We ran r²SCAN on tetragonal TiCo₆Ga (P4/mmm, No. 123) (remark: metallic, and in good metals electrons carry most of the heat) and found that its B/G is 2.56, its longitudinal wave velocity is 5.76 km s⁻¹, its sound velocity v_T (shear mode) is 2.92 km s⁻¹, its Debye velocity is 3.27 km s⁻¹, its Debye temperature (Θ_D) is 431 K and its theoretical minimum κ_L is 1.3 W/m-K. When V12PtSi3 (Pmmm) is calculated with r²SCAN (remark: metallic, and in good metals electrons carry most of the heat), the B/G is 2.03, the longitudinal wave velocity is 7.09 km s⁻¹, the sound velocity v_T (shear mode) is 3.87 km s⁻¹, the Debye velocity is 4.31 km s⁻¹, the Debye temperature (Θ_D) is 546 K and the theoretical minimum κ_L is 1.5 W/m-K. We ran r²SCAN on monoclinic NiCuZn (C2/c, No. 15) (remark: metallic, and in good metals electrons carry most of the heat) and found that its B/G is 2.80, its longitudinal wave velocity is 5.21 km s⁻¹, its sound velocity v_T (shear mode) is 2.56 km s⁻¹, its Debye velocity is 2.88 km s⁻¹, its Debye temperature (Θ_D) is 379 K and its theoretical minimum κ_L is 1.1 W/m-K. When orthorhombic WMo₂ (Fmmm, No. 69) is calculated with r²SCAN (remark: metallic, and in good metals electrons carry most of the heat), the B/G is 2.07, the longitudinal wave velocity is 5.98 km s⁻¹, the sound velocity v_T (shear mode) is 3.24 km s⁻¹, the Debye velocity is 3.62 km s⁻¹, the Debye temperature (Θ_D) is 430 K and the theoretical minimum κ_L is 1.1 W/m-K.